DFT results

DFT (r2SCAN) predicts that KAuO2 (potassium gold oxide) (space group Cmcm) has a pressure derivative of the band gap of -7.9 meV/GPa, a computed band-gap deformation potential dE_g/d ln V of 0.16 eV, a computed V(∂E_g^dir/∂V) of 0.09 eV and a modulus of hydrostatic compression of 19.7 GPa.
hybrid DFT (HSE06) gives Ca2SnSe4 (calcium tin selenide) (space group Pnma) a computed bandgap of 2.65 eV.
DFT (r2SCAN) predicts that TlBeScS3 (thallium beryllium scandium sulfide) (space group Cmcm) has an electron DOS mass m_de of 3.3 m_e, an effective density of states for electrons at T = 300 K of 1.5e+20 cm^-3, an energy separation between the two lowest conduction bands of 0.00 eV, a m_h* of 0.61 m_e, a hole density-of-states effective mass of 0.64 m_e and an effective valence band density of states (300 K) of 1.3e+19 cm^-3.
DFT (r2SCAN) gives K3Sr2NpO6 (potassium strontium neptunium oxide) (space group C2/m) an effective valence band density of states (300 K) of 9.3e+20 cm^-3, a valence-band separation E_v1 − E_v2 within the VBM spin channel of 0.48 eV and an energy distance to the opposite-spin VBM of 2.16 eV.
r²SCAN+rVV10 predicts that CaTiSb3 (calcium titanium antimonide) (space group Pbcm) has an average volume per atom of 25.7 A^3/atom.
DFT (r2SCAN) gives Y4Ir3Au intermetallic (space group P4/mmm) a magnetic moment of 0.00 Bohr magnetons per atom.
r²SCAN shifted to the HSE06 gap gives BaZr(PO4)2 (space group P-3m1) a zero-frequency electronic refractive index of 1.68, a high-frequency dielectric constant of 2.82, a refractive index n (λ = 589 nm) of 1.70, a Δn (long-wavelength limit) of 0.029, a birefringence at a wavelength of 589 nm of 0.029 and an Abbe number (ν_d) of 50.
DFT (r2SCAN) gives SnP (tin phosphide) (space group I4mm) an Im ε_inter at ħω = 3 eV of 22 and an Im ε_inter at ħω = 5 eV of 10.